Computed values

HfPtSi (space group Pnma) by DFT-PBEsol -> Hill-averaged shear modulus GH 111.5 GPa, modulus of elasticity (Hill average) 284.1 GPa, ν_VRH 0.274, polycrystalline longitudinal sound velocity 5.038 km s⁻¹, polycrystalline shear wave velocity 2.810 km s⁻¹, θD from elastic constants 371.6 K
orthorhombic LiTiNO (space group Pmmn, orthorhombic) by MACE-MPA-0+D3(BJ) (machine-learned potential) -> Hill-averaged shear modulus GH 106.1 GPa, modulus of elasticity (Hill average) 256.7 GPa, ν_VRH 0.210, polycrystalline longitudinal sound velocity 8.648 km s⁻¹, polycrystalline shear wave velocity 5.237 km s⁻¹, θD from elastic constants 825.3 K
GaAl2P3 (space group C2221) by DFT-r2SCAN -> Hill-averaged shear modulus GH 53.93 GPa, modulus of elasticity (Hill average) 134.9 GPa, ν_VRH 0.251, calculated Vickers hardness (empirical relation) 8.143 GPa, polycrystalline longitudinal sound velocity 7.430 km s⁻¹
hexagonal Ta4W3 (space group P6/mmm, hexagonal) by SevenNet-l3i5 (machine-learned potential) -> Hill-averaged shear modulus GH 41.59 GPa, modulus of elasticity (Hill average) 117.5 GPa, single-crystal elastic constant C11 316.9 GPa, single-crystal elastic constant C12 216.2 GPa, single-crystal elastic constant C13 168.9 GPa, single-crystal elastic constant C33 285.5 GPa
tetragonal YSc2Rh3 (space group P4/mmm, tetragonal) by PET-OMAD-S (machine-learned potential) -> Hill-averaged shear modulus GH 43.31 GPa, modulus of elasticity (Hill average) 116.8 GPa, single-crystal elastic constant C11 178.8 GPa, single-crystal elastic constant C12 95.21 GPa, single-crystal elastic constant C13 108.0 GPa, single-crystal elastic constant C33 179.1 GPa
tetragonal BeGeP2 (space group I-42d, tetragonal) by DFT-PBEsol -> Hill-averaged shear modulus GH 65.61 GPa, modulus of elasticity (Hill average) 158.2 GPa, single-crystal elastic constant C11 153.8 GPa, single-crystal elastic constant C12 57.41 GPa, single-crystal elastic constant C13 56.47 GPa, single-crystal elastic constant C33 157.5 GPa
Hf2PdSi2 (space group Immm) by PET-OMat-S (machine-learned potential) -> Hill-averaged shear modulus GH 83.66 GPa, modulus of elasticity (Hill average) 212.2 GPa, ν_VRH 0.268, polycrystalline longitudinal sound velocity 5.059 km s⁻¹, polycrystalline shear wave velocity 2.846 km s⁻¹, θD from elastic constants 368.8 K
monoclinic Sc6In3PN2 (space group C2/m, monoclinic) by PET-OMat-S (machine-learned potential) -> Hill-averaged shear modulus GH 53.62 GPa, modulus of elasticity (Hill average) 131.9 GPa, maximum phonon frequency at Γ (simulation cell) 441.7 cm⁻¹, alloy formation enthalpy from the R-3m parent compounds Sc2InN and Sc2InP 38.07 meV/atom, ν_VRH 0.230, polycrystalline longitudinal sound velocity 5.573 km s⁻¹
tetragonal CsZn4P2As (space group P4/mmm, tetragonal) by MACE-MPA-0+D3(BJ) (machine-learned potential) -> Hill-averaged shear modulus GH 19.74 GPa, modulus of elasticity (Hill average) 50.59 GPa, single-crystal elastic constant C11 83.48 GPa, single-crystal elastic constant C12 21.27 GPa, single-crystal elastic constant C13 23.92 GPa, single-crystal elastic constant C33 50.44 GPa
tetragonal Pd5Ag4 (space group I4/mmm, tetragonal) by MACE-MPA-0 (machine-learned potential) -> Hill-averaged shear modulus GH 39.76 GPa, modulus of elasticity (Hill average) 106.8 GPa, single-crystal elastic constant C11 183.5 GPa, single-crystal elastic constant C12 60.36 GPa, single-crystal elastic constant C13 98.48 GPa, single-crystal elastic constant C33 141.8 GPa
monoclinic Cs2Li2Cd2Te3Se (space group C2, monoclinic) by PET-OMat-S (machine-learned potential) -> Hill-averaged shear modulus GH 9.22 GPa, modulus of elasticity (Hill average) 23.58 GPa, maximum phonon frequency at Γ (simulation cell) 283.5 cm⁻¹, alloy formation enthalpy from the I-4m2 parent compounds CsLiCdTe2 and CsLiCdSe2 4.989 meV/atom, ν_VRH 0.278, polycrystalline longitudinal sound velocity 2.522 km s⁻¹
Cu3TaSe3Te (space group R3m) by PET-OMAD-S+D3(BJ) (machine-learned potential) -> Hill-averaged shear modulus GH 25.35 GPa, modulus of elasticity (Hill average) 63.70 GPa, single-crystal elastic constant C11 68.76 GPa, single-crystal elastic constant C12 22.35 GPa, single-crystal elastic constant C13 32.79 GPa, single-crystal elastic constant C33 84.19 GPa
Hg2Zn2STe2Se (space group Pm) by PET-OMAD-S (machine-learned potential) -> Hill-averaged shear modulus GH 17.68 GPa, modulus of elasticity (Hill average) 47.47 GPa, ν_VRH 0.342, polycrystalline longitudinal sound velocity 3.288 km s⁻¹, polycrystalline shear wave velocity 1.610 km s⁻¹, θD from elastic constants 178.7 K
triclinic In4AlGaP2Sb4 (space group P1, triclinic) by DFT-PBEsol -> Hill-averaged shear modulus GH 26.68 GPa, modulus of elasticity (Hill average) 68.42 GPa, maximum phonon frequency at Γ (simulation cell) 404.7 cm⁻¹, alloy formation enthalpy from the Cm parent compounds In2AlPSb2 and In2GaPSb2 0.532 meV/atom, ν_VRH 0.282, calculated Vickers hardness (empirical relation) 4.029 GPa
trigonal Al4Se3SCl4 (space group P3m1, trigonal) by PET-OMAD-S+D3(BJ) (machine-learned potential) -> Hill-averaged shear modulus GH 14.31 GPa, modulus of elasticity (Hill average) 36.50 GPa, single-crystal elastic constant C11 76.09 GPa, single-crystal elastic constant C12 22.61 GPa, single-crystal elastic constant C13 7.48 GPa, single-crystal elastic constant C33 37.00 GPa
Zr6PdSb (space group Pm-3) by MACE-MPA-0 (machine-learned potential) -> Hill-averaged shear modulus GH 41.00 GPa, modulus of elasticity (Hill average) 108.7 GPa, single-crystal elastic constant C11 177.0 GPa, single-crystal elastic constant C12 67.54 GPa, single-crystal elastic constant C44 33.73 GPa, ν_VRH 0.326
LiIrIn2 (space group Fm-3m) by PET-OMAD-S (machine-learned potential) -> Hill-averaged shear modulus GH 37.86 GPa, modulus of elasticity (Hill average) 101.9 GPa, single-crystal elastic constant C11 129.1 GPa, single-crystal elastic constant C12 100.1 GPa, single-crystal elastic constant C44 70.37 GPa, ν_VRH 0.345
TiRu2Pt2Al3 (space group P4mm) by MACE-MPA-0 (machine-learned potential) -> Hill-averaged shear modulus GH 74.21 GPa, modulus of elasticity (Hill average) 198.4 GPa, single-crystal elastic constant C11 256.6 GPa, single-crystal elastic constant C12 168.9 GPa, single-crystal elastic constant C13 168.1 GPa, single-crystal elastic constant C33 302.7 GPa
AuIn2SbTe2 (space group I-4m2) by rVV10 -> Hill-averaged shear modulus GH 12.49 GPa, modulus of elasticity (Hill average) 33.97 GPa, single-crystal elastic constant C11 59.78 GPa, single-crystal elastic constant C12 26.75 GPa, single-crystal elastic constant C13 35.33 GPa, single-crystal elastic constant C33 49.96 GPa
tetragonal In2Ga2AlSb5 (space group I-4m2, tetragonal) by PET-OMAD-S (machine-learned potential) -> Hill-averaged shear modulus GH 22.92 GPa, modulus of elasticity (Hill average) 58.59 GPa, single-crystal elastic constant C11 79.78 GPa, single-crystal elastic constant C12 16.60 GPa, single-crystal elastic constant C13 34.51 GPa, single-crystal elastic constant C33 65.27 GPa
trigonal Ba3Zr2SnO9 (space group P-3m1, trigonal) by rigid-ion Morse (force field) -> Hill-averaged shear modulus GH 98.55 GPa, modulus of elasticity (Hill average) 247.8 GPa, single-crystal elastic constant C11 296.4 GPa, single-crystal elastic constant C12 101.5 GPa, single-crystal elastic constant C13 111.7 GPa, single-crystal elastic constant C33 286.7 GPa
tetragonal GaAl4N2P3 (space group I-4m2, tetragonal) by DFT-PBEsol -> Hill-averaged shear modulus GH 58.63 GPa, modulus of elasticity (Hill average) 150.2 GPa, single-crystal elastic constant C11 208.6 GPa, single-crystal elastic constant C12 64.23 GPa, single-crystal elastic constant C13 90.75 GPa, single-crystal elastic constant C33 133.6 GPa
monoclinic Ag2CdGeTeSe3 (space group Cm, monoclinic) by DFT-PBEsol -> Hill-averaged shear modulus GH 14.48 GPa, modulus of elasticity (Hill average) 39.66 GPa, maximum phonon frequency at Γ (simulation cell) 254.6 cm⁻¹, alloy formation enthalpy from the I-42m parent compounds Ag2CdGeTe4 and Ag2CdGeSe4 5.677 meV/atom, ν_VRH 0.369, polycrystalline longitudinal sound velocity 3.445 km s⁻¹
Cs2KCoH6 (space group Fm-3m) by DFT (LDA) -> Hill-averaged shear modulus GH 14.87 GPa, modulus of elasticity (Hill average) 38.01 GPa, single-crystal elastic constant C11 43.42 GPa, single-crystal elastic constant C12 21.20 GPa, single-crystal elastic constant C44 18.07 GPa
rhombohedral V2GaC (space group R3m, rhombohedral) by PET-OMat-S (machine-learned potential) -> Hill-averaged shear modulus GH 118.0 GPa, modulus of elasticity (Hill average) 284.9 GPa, single-crystal elastic constant C11 312.0 GPa, single-crystal elastic constant C12 69.50 GPa, single-crystal elastic constant C13 103.2 GPa, single-crystal elastic constant C33 286.2 GPa
rhombohedral LaCo2Ga (space group R-3m, rhombohedral) by MACE-MPA-0 (machine-learned potential) (remark: doubtful: it relaxed to a cell whose proportions differ from the given one's by over 8%) -> Hill-averaged shear modulus GH 37.11 GPa, modulus of elasticity (Hill average) 97.12 GPa, single-crystal elastic constant C11 192.0 GPa, single-crystal elastic constant C12 77.94 GPa, single-crystal elastic constant C13 42.94 GPa, single-crystal elastic constant C33 101.5 GPa
cubic ZrAgIn (space group F-43m, cubic) by HSEsol -> Hill-averaged shear modulus GH 49.84 GPa, modulus of elasticity (Hill average) 129.6 GPa, single-crystal elastic constant C11 160.8 GPa, single-crystal elastic constant C12 81.79 GPa, single-crystal elastic constant C44 58.22 GPa, ν_VRH 0.300
cubic ScPdSn (space group F-43m, cubic) by MACE-MPA-0 (machine-learned potential) -> Hill-averaged shear modulus GH 27.70 GPa, modulus of elasticity (Hill average) 74.22 GPa, single-crystal elastic constant C11 105.5 GPa, single-crystal elastic constant C12 63.14 GPa, single-crystal elastic constant C44 33.17 GPa, ν_VRH 0.340
LiInO2 (space group R-3m) by DFT-PBEsol -> Hill-averaged shear modulus GH 48.62 GPa, modulus of elasticity (Hill average) 126.0 GPa, single-crystal elastic constant C11 242.2 GPa, single-crystal elastic constant C12 84.49 GPa, single-crystal elastic constant C13 42.32 GPa
rhombohedral Mg3Ta2O8 (space group R-3m, rhombohedral) by DFT-PBEsol -> Hill-averaged shear modulus GH 57.66 GPa, modulus of elasticity (Hill average) 148.7 GPa, single-crystal elastic constant C11 193.5 GPa, single-crystal elastic constant C12 71.20 GPa, single-crystal elastic constant C13 77.32 GPa
monoclinic AuAlS2 (space group P2/c, monoclinic) by PET-OMat-S+D3(BJ) (machine-learned potential) -> Hill-averaged shear modulus GH 36.35 GPa, modulus of elasticity (Hill average) 95.31 GPa, ν_VRH 0.311, polycrystalline longitudinal sound velocity 4.519 km s⁻¹, polycrystalline shear wave velocity 2.366 km s⁻¹, θD from elastic constants 298.4 K
SrTe2 (space group I4/mcm) by DFT-PBEsol -> Hill-averaged shear modulus GH 20.68 GPa, modulus of elasticity (Hill average) 52.26 GPa, single-crystal elastic constant C11 60.65 GPa, single-crystal elastic constant C12 39.86 GPa, single-crystal elastic constant C13 20.90 GPa, single-crystal elastic constant C33 52.80 GPa